At the r2SCAN+rVV10 level, NH₃ adsorbed on AlN(101̄0), with one F on each top Al and one H on each top N (associative (non-dissociative) adsorption at 1.08 nm⁻²) shows a slab deformation energy of 0.11 eV, an E_def(adsorbate) of 0.00 eV, an interaction energy between the deformed adsorbate and the deformed surface of -0.78 eV, a nonlocal dispersion component of E_ads of -0.12 eV, a zero-point energy change upon adsorption (ΔZPE) of 0.08 eV and a maximum adsorbate vibrational wavenumber (harmonic approximation) of 3575 cm^-1.

According to r2SCAN+rVV10, TiF₄ on clean Ru(0001) (associative (non-dissociative) adsorption at 0.99 nm⁻²) has a slab deformation energy of 0.13 eV, an E_def(adsorbate) of 2.89 eV, an interaction energy between the deformed adsorbate and the deformed surface of -4.36 eV, a nonlocal dispersion component of E_ads of -0.44 eV, a zero-point energy change upon adsorption (ΔZPE) of 0.01 eV and a maximum adsorbate vibrational wavenumber (harmonic approximation) of 734 cm^-1.

According to r2SCAN+rVV10, InMe3 adsorbed on bare α-quartz SiO2(0001), closed by siloxane bridges (coverage 0.70 per nm², intact) has a slab deformation energy of 0.02 eV, an E_def(adsorbate) of 0.02 eV, an interaction energy between the deformed adsorbate and the deformed surface of -0.59 eV and a nonlocal dispersion component of E_ads of -0.32 eV.

According to r2SCAN+rVV10, EtOH adsorbed on bare monoclinic HfO2(001) (associative (non-dissociative) adsorption at 0.95 nm⁻²) (remark: the surface is metastable, as it has a lower form; at best metastable, as a reacted form is lower in r2SCAN+rVV10) has a slab deformation energy of 0.29 eV, an E_def(adsorbate) of 0.11 eV, an interaction energy between the deformed adsorbate and the deformed surface of -2.27 eV and a nonlocal dispersion component of E_ads of -0.30 eV.

At the r2SCAN+rVV10 level, RuCp2 adsorbed on fluorinated bixbyite In2O3(111), with 3.4 bridging F per nm² (associative (non-dissociative) adsorption at 0.56 nm⁻²) shows a slab deformation energy of 0.10 eV, an E_def(adsorbate) of 0.02 eV, an interaction energy between the deformed adsorbate and the deformed surface of -1.38 eV and a nonlocal dispersion component of E_ads of -0.53 eV.

According to r2SCAN+rVV10, BCl₃ on clean TiN(100) (associative (non-dissociative) adsorption at 0.86 nm⁻²) has a slab deformation energy of 0.68 eV, an E_def(adsorbate) of 2.79 eV, an interaction energy between the deformed adsorbate and the deformed surface of -5.90 eV, a nonlocal dispersion component of E_ads of -0.46 eV, a zero-point energy change upon adsorption (ΔZPE) of 0.02 eV and a maximum adsorbate vibrational wavenumber (harmonic approximation) of 981 cm^-1.

According to r2SCAN+rVV10, AlCl3 adsorbed on GaN(0001), with three F for every four top Ga atoms (coverage 0.95 per nm², intact) (remark: partly dissociated, with a bond stretched by over 18%; the slab has an unscreened polarization field; at best metastable, as a reacted form is lower in r2SCAN+rVV10; a bond of the surface opens) has a slab deformation energy of 2.38 eV, an E_def(adsorbate) of 2.52 eV, an interaction energy between the deformed adsorbate and the deformed surface of -8.58 eV, a nonlocal dispersion component of E_ads of -0.46 eV, a zero-point energy change upon adsorption (ΔZPE) of 0.04 eV and a maximum adsorbate vibrational wavenumber (harmonic approximation) of 718 cm^-1.

According to r2SCAN+rVV10, TiCl₄ on fluorinated α-Al₂O₃(0001) with 15.3 bridging F/nm² (associative (non-dissociative) adsorption at 0.73 nm⁻²) has a slab deformation energy of 0.00 eV, an E_def(adsorbate) of 0.00 eV, an interaction energy between the deformed adsorbate and the deformed surface of -0.34 eV, a nonlocal dispersion component of E_ads of -0.27 eV, a zero-point energy change upon adsorption (ΔZPE) of 0.01 eV and a maximum adsorbate vibrational wavenumber (harmonic approximation) of 504 cm^-1.

At the r2SCAN+rVV10 level, NH₃ on clean TaC(100) (associative (non-dissociative) adsorption at 0.78 nm⁻²) shows a slab deformation energy of 0.10 eV, an E_def(adsorbate) of 0.01 eV, an interaction energy between the deformed adsorbate and the deformed surface of -1.35 eV, a nonlocal dispersion component of E_ads of -0.17 eV, a zero-point energy change upon adsorption (ΔZPE) of 0.11 eV and a maximum adsorbate vibrational wavenumber (harmonic approximation) of 3563 cm^-1.

According to r2SCAN+rVV10, trimethylchlorosilane (TMCS) adsorbed on clean W(110) (associative (non-dissociative) adsorption at 0.88 nm⁻²) (remark: at best metastable, as a reacted form is lower in r2SCAN+rVV10) has a slab deformation energy of 0.07 eV, an E_def(adsorbate) of 0.08 eV, an interaction energy between the deformed adsorbate and the deformed surface of -0.94 eV and a nonlocal dispersion component of E_ads of -0.46 eV.

According to r2SCAN+rVV10, Hf(MeCp)2Me(OMe) adsorbed on Si0.5Ge0.5(100)-(2×1), with one H on each dimer atom (associative (non-dissociative) adsorption at 0.41 nm⁻²) (remark: one random arrangement of the alloy) has a slab deformation energy of 0.01 eV, an E_def(adsorbate) of 0.01 eV, an interaction energy between the deformed adsorbate and the deformed surface of -0.66 eV and a nonlocal dispersion component of E_ads of -0.53 eV.

According to r2SCAN+rVV10, NiCp2 adsorbed on β-Si3N4(0001) with 6.0 NH2 and 6.0 NH per nm² (associative (non-dissociative) adsorption at 0.67 nm⁻²) has a slab deformation energy of 0.01 eV, an E_def(adsorbate) of 0.00 eV, an interaction energy between the deformed adsorbate and the deformed surface of -0.53 eV and a nonlocal dispersion component of E_ads of -0.37 eV.

According to r2SCAN+rVV10, acetone adsorbed on bare Ge(100), with buckled dimers (p(2×2)) (associative (non-dissociative) adsorption at 0.78 nm⁻²) has a slab deformation energy of 0.49 eV, an E_def(adsorbate) of 2.21 eV, an interaction energy between the deformed adsorbate and the deformed surface of -3.76 eV and a nonlocal dispersion component of E_ads of -0.28 eV.

At the r2SCAN+rVV10 level, acetylacetone (enol) adsorbed on bare Ti(0001) (associative (non-dissociative) adsorption at 0.84 nm⁻²) (remark: the slab's magnetism is unchecked; the slab's magnetism is probably much exaggerated; at best metastable, as a reacted form is lower in r2SCAN+rVV10) shows a slab deformation energy of 0.52 eV, an E_def(adsorbate) of 5.72 eV, an interaction energy between the deformed adsorbate and the deformed surface of -10.60 eV and a nonlocal dispersion component of E_ads of -0.65 eV.

At the r2SCAN+rVV10 level, CO on the fully Si–H terminated Si(111) surface (associative (non-dissociative) adsorption at 0.87 nm⁻²) shows a slab deformation energy of 0.00 eV, an E_def(adsorbate) of 0.00 eV, an interaction energy between the deformed adsorbate and the deformed surface of -0.07 eV, a nonlocal dispersion component of E_ads of -0.06 eV, a zero-point energy change upon adsorption (ΔZPE) of 0.01 eV and a maximum adsorbate vibrational wavenumber (harmonic approximation) of 2190 cm^-1.

At the r2SCAN+rVV10 level, acetic acid adsorbed on Co(0001), with a full layer of H in fcc hollows (coverage 1.19 per nm², intact) shows a slab deformation energy of 0.00 eV, an E_def(adsorbate) of 0.00 eV, an interaction energy between the deformed adsorbate and the deformed surface of -0.36 eV and a nonlocal dispersion component of E_ads of -0.25 eV.